Simulation summary

Calculations on hydrogen interstitial (H_i) in a-In-Ga-Zn-O with In:Ga:Zn = 1:2:1 (171-atom supercell, sample 8, E_F at the CBM, referenced to ½H2) with HISS (remark: a learned potential made the glass; the activation energy is too high, to judge by measurements) yield an E_f + E_m (lowest formation energy, long-range migration barrier), q = +1 of 0.85 eV.
Calculations on interstitial H in amorphous In-W-Zn oxide (In:W:Zn = 3:1:2) (155-atom sample no. 2, Fermi level at the conduction band minimum, against ½H2) with HSE06 (relaxed in HSE06) (remark: a learned potential made the glass; the activation energy is too high, to judge by measurements on In-Ga-Zn oxides) yield an E_f + E_m (lowest formation energy, long-range migration barrier), q = +1 of 0.74 eV.
With HISS, we obtain for interstitial hydrogen in amorphous indium zinc oxide (In:Zn = 2:1) (168-atom supercell, sample 6, E_F at the CBM, referenced to ½H2) (remark: a learned potential made the glass; the activation energy is too high, to judge by measurements; corrected for the glass's own relaxation) an E_f + E_m (lowest formation energy, long-range migration barrier), q = +1 of 0.10 eV.
Calculations on hydrogen interstitial (H_i) in a-In-Ga-Zn-O with In:Ga:Zn = 4:1:1 (mean across samples, E_F at CBM, reservoir ½H2) with DFT-r2SCAN (remark: a learned potential made the glass; the activation energy is too high, to judge by measurements) yield an E_f + E_m (lowest formation energy, long-range migration barrier), q = +1 of -0.25 eV.
With DFT-HSE06, we obtain for interstitial H in amorphous In-Si oxide (In:Si = 14:1) (mean over samples, Fermi level at the conduction band minimum, against ½H2) (remark: a learned potential made the glass; the activation energy is too high, to judge by measurements on In-Ga-Zn oxides) an E_f + E_m (lowest formation energy, long-range migration barrier), q = +1 of -0.25 eV.
Calculations on interstitial H in amorphous In-Al-Zn oxide (In:Al:Zn = 3:1:2) (154-atom sample no. 3, Fermi level at the conduction band minimum, against ½H2) with HSE06 (relaxed in HSE06) (remark: a learned potential made the glass; the activation energy is too high, to judge by measurements on In-Ga-Zn oxides) yield an E_f + E_m (lowest formation energy, long-range migration barrier), q = +1 of 0.31 eV.
Calculations on interstitial H in amorphous InGaZnO4 of low density (4.75 g/cm³) (mean over samples, Fermi level at the conduction band minimum, against ½H2) with HISS (remark: a learned potential made the glass; the activation energy is too high, to judge by measurements) yield an E_f + E_m (lowest formation energy, long-range migration barrier), q = +1 of 0.85 eV.
With DFT-HSE06, we obtain for interstitial hydrogen in amorphous tin zinc oxide (Sn:Zn = 1:1) (155-atom supercell, sample 4, E_F at the CBM, referenced to ½H2) (remark: a learned potential made the glass; the activation energy is too high, to judge by measurements on In-Ga-Zn oxides) an E_f + E_m (lowest formation energy, long-range migration barrier), q = +1 of -0.02 eV.
With DFT-HSE06, we obtain for interstitial hydrogen in amorphous indium magnesium oxide (In:Mg = 5:1) (145-atom supercell, sample 1, E_F at the CBM, referenced to ½H2) (remark: a learned potential made the glass; the activation energy is too high, to judge by measurements on In-Ga-Zn oxides) an E_f + E_m (lowest formation energy, long-range migration barrier), q = +1 of -0.11 eV.
Calculations on interstitial H in amorphous In2O3 (in cells of 150 atoms) (mean over samples, Fermi level at the conduction band minimum, against ½H2) with DD-PBE0 (remark: a learned potential made the glass; the activation energy is too high, to judge by measurements on In-Ga-Zn oxides) yield an E_f + E_m (lowest formation energy, long-range migration barrier), q = +1 of -0.12 eV.
With HSE06 (relaxed in HSE06), we obtain for hydrogen interstitial (H_i) in a-In-Ga-Mg-O with In:Ga:Mg = 1:1:1 (154-atom supercell, sample 2, E_F at the CBM, referenced to ½H2) (remark: a learned potential made the glass; the activation energy is too high, to judge by measurements on In-Ga-Zn oxides) an E_f + E_m (lowest formation energy, long-range migration barrier), q = +1 of 0.64 eV.
Calculations on amorphous SnO2 containing an H_i defect (156-atom supercell, sample 5, E_F at the CBM, referenced to ½H2) with DFT-HSE06 (remark: a learned potential made the glass; the activation energy is too high, to judge by measurements on In-Ga-Zn oxides) yield an E_f + E_m (lowest formation energy, long-range migration barrier), q = +1 of -0.56 eV.
Calculations on hydrogen interstitial (H_i) in a-In-Sn-Zn-O with In:Sn:Zn = 3:1:2 (145-atom supercell, sample 2, E_F at the CBM, referenced to ½H2) with HSE06 (relaxed in HSE06) (remark: a learned potential made the glass; the activation energy is too high, to judge by measurements on In-Ga-Zn oxides) yield an E_f + E_m (lowest formation energy, long-range migration barrier), q = +1 of -0.26 eV.
With HSE06 (relaxed in HSE06), we obtain for interstitial hydrogen in amorphous indium tungsten oxide (In:W = 5:1) (165-atom supercell, sample 4, E_F at the CBM, referenced to ½H2) (remark: a learned potential made the glass; the activation energy is too high, to judge by measurements on In-Ga-Zn oxides) an E_f + E_m (lowest formation energy, long-range migration barrier), q = +1 of 0.39 eV.